DFT results

formula	symmetry	theory	compression modulus [GPa]	expt.
A-type gadolinium oxide	-	r²SCAN	145	Gd2O3 (cubic C-type, Ia-3): bulk modulus 134 GPa (pressure derivative fixed at 4)
Fe4Pt5Al	P4/mmm, No. 123	r²SCAN	214	-